Computed values

clean (110) surface of tungsten, one impact of a neutral 50 eV Ar atom, incident at 30° from the normal, on a line that passes 0.55 Å from W at the top and 0.63 Å from W 2.1 Å below the top, slab at 0 K, at the moment of the greatest force on the projectile by r²SCAN+rVV10 on r²SCAN geometries (remark: not checked against measurements; one trajectory, not a mean) -> potential energy with respect to the substrate at rest and the projectile at infinite separation 34.54 eV
clean (110) surface of molybdenum, one impact of a neutral 25 eV Kr atom, normal impact on a slab at 0 K, aimed 0.1 Å away from the topmost Mo, with a top Mo atom 0.10 Å off the incident axis and another Mo, 2.1 Å deep, 1.47 Å off it, taken when the force acting on the projectile is strongest by PBEsol on r²SCAN geometries (remark: not checked against measurements; one trajectory, not a mean) -> potential energy with respect to the substrate at rest and the projectile at infinite separation 13.90 eV
a-SiO2 with F (reconstructed), one impact of a neutral 25 eV H atom, at normal incidence, lateral offsets 0.56 Å from F (1.4 Å down from the top) and 0.92 Å from Si (2.3 Å down from the top), surface at 0 K, at F_max on the projectile by PBEsol on r²SCAN geometries (remark: not checked against measurements; one trajectory, not a mean; a learned potential made the glass) -> potential energy with respect to the substrate at rest and the projectile at infinite separation 19.75 eV
clean monoclinic HfO2(-111) surface, one impact of a neutral 50 eV Xe atom, at normal incidence, lateral offsets 0.80 Å from O (1.2 Å down from the top) and 1.59 Å from Hf (1.2 Å down from the top), surface at 0 K, at F_max on the projectile by r²SCAN+rVV10 on r²SCAN geometries (remark: not checked against measurements; one trajectory, not a mean) -> potential energy with respect to the substrate at rest and the projectile at infinite separation 19.19 eV
H-passivated 2×1 Si(100) surface with each dimer atom capped by a single H, one impact of a neutral 50 eV Ar atom, incident at 55° from the normal, on a line that passes 1.74 Å from H 1.4 Å above the top and 0.54 Å from H 1.4 Å above the top, slab at 0 K, at the moment of the greatest force on the projectile by r2SCAN (remark: not checked against measurements; one trajectory, not a mean) -> potential energy with respect to the substrate at rest and the projectile at infinite separation 11.35 eV
monolayer of WSe2, one impact of a neutral 35 eV Ar atom, incident along the normal, aimed at a point 0.1 Å from the highest atom, which is Se, on a line that passes 0.10 Å from Se at the top and 1.81 Å from W 1.7 Å below the top, slab at 0 K, at the moment of the greatest force on the projectile by r²SCAN+rVV10 on r²SCAN geometries (remark: not checked against measurements; one trajectory, not a mean) -> potential energy with respect to the substrate at rest and the projectile at infinite separation 23.42 eV
clean MgO(100) surface, one impact of a neutral 15 eV Ar atom, normal incidence, aimed 0.1 Å from the highest atom (O), path passing 0.09 Å from O at the top and 0.10 Å from Mg 2.1 Å below the top, slab at 0 K, at peak force on the projectile by RPBE on r²SCAN geometries (remark: not checked against measurements; one trajectory, not a mean) -> potential energy with respect to the substrate at rest and the projectile at infinite separation 6.56 eV
clean Si0.5Ge0.5(100) with the p(2×2) buckled-dimer reconstruction, one impact of a neutral 35 eV Ar atom, impact along the surface normal, aimed at 0.1 Å from the centre of the broadest gap between the top-lying atoms, b = 0.51 Å relative to Ge 2.9 Å below the top and b = 1.52 Å relative to Ge 4.3 Å below the top, slab at 0 K, at the peak of the force on the projectile by PBEsol on r²SCAN geometries (remark: not checked against measurements; one trajectory, not a mean) -> potential energy with respect to the substrate at rest and the projectile at infinite separation 19.81 eV